Calculated properties

C5H9NO6S (P-1) / r²SCAN+rVV10 / C45: -2.5 GPa / C46: 1.7 GPa / C56: -2.8 GPa
Co₄ZrSi₂ (P4₂/mnm, #136) / r2SCAN meta-GGA / C11: 241 GPa / C12: 198 GPa / C13: 122 GPa / C33: 253 GPa / C44: 109 GPa / C66: 94.8 GPa